Computed values

According to AM05, AsIn5P4 [Cm, #8] has an atomic volume of 26.5 Å³/atom.
At the DFT (r2SCAN) level, In3Na5O4 [P2, #3] shows a calculated band gap of 0.00 eV.
At the DFT-PBEsol level, Mg3S4Zn [Pm-3m, #221] (-1.5% (001) biaxial strain) (remark: without LO-TO splitting) shows a highest phonon wavenumber at q = 0 (without LO–TO splitting) of 346 cm^-1.
At the DFT-PBEsol level, 8H-CSi (under biaxial strain of +3% in the (10-10) plane, other dimensions fixed) (remark: doubtful) shows a strain-induced change in total energy of 31.37 meV atom⁻¹.